Computed values

Task: estimate the r²SCAN result for the (1 0 3) face of Mn4Sn3 in Pnma.
Answer: γ_surf 1.00 J/m2